Calculated properties

With RPA@r2SCAN, we obtain for AuSnAs in No. 156 a formation energy of 0.02 eV/atom.